First-principles data

C4Si (R3m) was studied in DFT-r2SCAN, where its lattice constant a equals 2.769 Å, its lattice constant c equals 34.24 Å, its density equals 3.336 g/cm³, its mean distance to the nearest neighbour equals 1.609 Å, its shortest distance from Si to its first shell of neighbours equals 1.761 Å and its longest distance from Si to its first shell of neighbours equals 1.892 Å. BeCu<sub>4</sub>S<sub>5</sub> (R3m) (ε<sub>biax</sub> = +0.5% in the (11-20) plane) was studied in DFT-r2SCAN, where its lattice constant a equals 3.585 Å, its lattice constant c equals 45.37 Å, its density equals 4.200 g/cm³, its mean distance to the nearest neighbour equals 2.199 Å, its shortest distance from S to its first shell of neighbours equals 2.125 Å and its longest distance from S to its first shell of neighbours equals 2.295 Å. Within rVV10, CH<sub>4</sub>N<sub>2</sub>Te (P2<sub>1</sub>/c) is found to have a lattice constant a of 4.566 Å, a lattice constant b of 7.680 Å, a lattice constant c of 13.44 Å, a density of 2.461 g/cm³, a mean distance to the nearest neighbour of 1.201 Å and a β of the conventional cell of 100.5 °. Hg3Zn5S6Te2 (P3m1) (-1% uniaxial strain along [0001]) was studied in DFT-r2SCAN, where its lattice constant a equals 4.089 Å, its lattice constant c equals 26.52 Å, its density equals 5.950 g/cm³, its mean distance to the nearest neighbour equals 2.416 Å, its shortest distance from S to its first shell of neighbours equals 2.296 Å and its longest distance from S to its first shell of neighbours equals 2.553 Å. ordered In<sub>0.5</sub>Ga<sub>0.5</sub>As<sub>0.25</sub>Sb<sub>0.75</sub> (R-3m) (ε_[0001] = -0.75%, uniaxial) was studied in DFT-r2SCAN, where its lattice constant a equals 4.080 Å, its lattice constant c equals 40.93 Å, its density equals 6.831 g/cm³, its mean distance to the nearest neighbour equals 2.833 Å, its shortest distance from In to its first shell of neighbours equals 2.830 Å and its longest distance from In to its first shell of neighbours equals 3.098 Å. CrNi<sub>5</sub>C<sub>2</sub>N<sub>2</sub> (Cm) was studied in DFT-r2SCAN, where its lattice constant a equals 9.559 Å, its lattice constant b equals 2.711 Å, its lattice constant c equals 6.739 Å, its density equals 7.585 g/cm³, its mean distance to the nearest neighbour equals 1.934 Å and its β of the conventional cell equals 94.80 °. Within DFT-HSE06, MgCd<sub>2</sub>Zn<sub>4</sub>Te<sub>7</sub> (R3m) (under 2 GPa pressure) is found to have a lattice constant a of 4.387 Å, a lattice constant c of 75.81 Å, a density of 5.535 g/cm³, a mean distance to the nearest neighbour of 2.659 Å, a shortest distance from Te to its first shell of neighbours of 2.624 Å and a longest distance from Te to its first shell of neighbours of 2.788 Å. Ta<sub>5</sub>Nb<sub>4</sub> (I4/mmm) (ε_[001] = +1.5%, uniaxial) was studied in DFT-r2SCAN, where its lattice constant a equals 9.862 Å, its lattice constant c equals 3.354 Å, its density equals 12.99 g/cm³, its mean distance to the nearest neighbour equals 2.854 Å, its shortest distance from Nb to its first shell of neighbours equals 2.837 Å and its longest distance from Nb to its first shell of neighbours equals 2.881 Å. Within DFT-r2SCAN, Ta<sub>3</sub>Nb<sub>4</sub>Co<sub>6</sub> (R-3m) (ε<sub>biax</sub> = -1.5% in the (0001) plane) is found to have a lattice constant a of 4.881 Å, a lattice constant c of 26.13 Å, a density of 11.72 g/cm³, a mean distance to the nearest neighbour of 2.521 Å, a shortest distance from Co to its first shell of neighbours of 2.383 Å and a longest distance from Co to its first shell of neighbours of 2.972 Å. Within DFT-r2SCAN, BaHfV<sub>2</sub>O<sub>8</sub> (P-3m1) is found to have a lattice constant a of 5.610 Å, a lattice constant c of 7.281 Å, a density of 4.566 g/cm³ and a mean distance to the nearest neighbour of 1.823 Å. Within DFT-r2SCAN, NiPt (Pmma) (under 3 GPa pressure) is found to have a lattice constant a of 4.293 Å, a lattice constant b of 2.726 Å, a lattice constant c of 4.445 Å, a density of 16.20 g/cm³, a mean distance to the nearest neighbour of 2.582 Å and a shortest distance from Pt to its first shell of neighbours of 2.582 Å. Within DFT-PBEsol, V2CrB6 (P6/mmm) is found to have a lattice constant a of 5.140 Å, a lattice constant c of 2.990 Å, a density of 5.309 g/cm³ and a mean distance to the nearest neighbour of 1.896 Å. Within DFT-r2SCAN, TaW<sub>4</sub>Cr<sub>4</sub> (I4/mmm) (ε<sub>biax</sub> = +1% in the (001) plane) is found to have a lattice constant a of 9.243 Å, a lattice constant c of 3.031 Å, a density of 14.42 g/cm³, a mean distance to the nearest neighbour of 2.609 Å, a shortest distance from Ta to its first shell of neighbours of 2.694 Å and a longest distance from Ta to its first shell of neighbours of 3.031 Å. Within DFT-r2SCAN, K3Ag2AuAs2 (C2/m) (-2.4% biaxial strain in the (001) plane) is found to have a lattice constant a of 10.30 Å, a lattice constant b of 5.793 Å, a lattice constant c of 8.054 Å, a density of 5.279 g/cm³, a mean distance to the nearest neighbour of 2.886 Å and a shortest distance from As to its first shell of neighbours of 2.525 Å. Ag5Sn2 (P-1) (-1.6% biaxial strain in the (010) plane) was studied in DFT-r2SCAN, where its lattice constant a equals 5.047 Å, its lattice constant b equals 5.276 Å, its lattice constant c equals 5.344 Å, its density equals 9.551 g/cm³, its mean distance to the nearest neighbour equals 2.873 Å and its shortest distance from Ag to its first shell of neighbours equals 2.823 Å. Within DFT-PBEsol, BaMn<sub>2</sub>Sn<sub>2</sub> (I4/mmm) is found to have a lattice constant a of 4.606 Å, a lattice constant c of 11.48 Å, a density of 6.606 g/cm³ and a mean distance to the nearest neighbour of 2.862 Å.